Calculated properties

crystal & system & functional & remark & result \\
\hline
bare, unpassivated (10-10) AlN & Al atom (in C4H10Al; bonded to 2 C, and to 2 N of the surface) of reacted AlEt3 (split into C4H10Al (on Al and N) and C2H5 (on Al)), coverage 1.08 per nm² & r2SCAN ΔSCF on r2SCAN+rVV10 geometries & not checked against measurements; other products may be lower & Al 2p3/2 binding energy shift with respect to Al bound to 3 C in gas-phase triethylaluminum -0.44 eV; initial-state part of the Al 2p3/2 shift (relative to Al bonded to 3 C in gaseous AlEt3) 1.10 eV; final-state (screening) part of the Al 2p3/2 shift (relative to Al bonded to 3 C in gaseous AlEt3) -1.54 eV \\
amorphous Al2O3 with 7.2 F per nm² & surface Al atom (bonded to F and 3 O; 1.5 Å below the adsorbate-free surface's top heavy atom) beside reacted SiHCl3 (split into Cl2HSi (on O) and Cl (on Al)), coverage 0.90 per nm² & PBEsol ΔSCF on r2SCAN+rVV10 geometries & its lab check passed, but had no case like this; one small patch, and a learned potential made the glass; the surface is metastable, as it has a lower form; other products may be lower & ΔBE(Al 2p3/2) vs. the substrate peak -0.15 eV \\